DFT results

compound, symmetry, case, method, remark, result
Ga4AsN3, P-43m, -, r2SCAN, doubtful: it includes the strain energy of another functional's geometry, ΔH_mix relative to GaAs (F-43m) and GaN (F-43m) 303.7 meV atom⁻¹
CoAl, -, "(110) film, about 8 Å thick, with Pt for the outermost Al", LDA, -, E_vac − E_F 5.58 eV
Pr2Co2I, P63/mmc, -, PET-OMat-S (machine-learned potential), -, volume 25.0 A^3/atom
FeCoTe2, P-4m2, "nanosheet, 1 ML", rev-vdW-DF2, doubtful, cleavage energy 0.45 J/m^2
BiSbI6, R-3, -, HSE06, -, computed VBM–CBM gap 2.71 eV
PbFCl, Pmmn, "neutral missing chlorine atom (v_Cl), referenced to the elemental phases, 24 atoms per supercell, biaxial ε_∥ = -2% in (100)", PBEsol, -, formation enthalpy 3.51 eV
MgLiSn, F-43m, -, PBE, -, electronic density of states near the Fermi level (within about 0.2 eV) 0.428 states/eV per atom; average Fermi velocity 8.398 10⁵ m/s
Al2InGa3Sb6, P31m, "(10-10) slab, 19.7 Å thick film", r2SCAN, -, computed VBM–CBM gap 0.87 eV
CuAu-ordered Al0.5In0.5As, -, -, PET-OMAD-S (machine-learned potential), -, θ_D from the mean sound velocity 277.7 K
2H-tantalum disulfide, P63/mmc, "nanosheet, number of layers: 5", PBE, -, electronic density of states near the Fermi level (within about 0.2 eV) 0.737 states/eV per atom
wurtzite zinc sulfide, P63mc, "neutral hydrogen interstitial (H_i), (0001)-oriented, in-plane biaxial strain of -0.5%, supercell size 36 atoms", PBE, "doubtful: the moment doesn't fit the electron count, so bands are partly filled on this k-mesh", total spin moment per cell 0.750 Bohr magnetons; highest spin moment of any atom 0.154 Bohr magnetons
NbWSe4, Cm, "nanosheet, number of layers: 2", rev-vdW-DF2, -, electronic density of states near the Fermi level (within about 0.2 eV) 0.543 states/eV per atom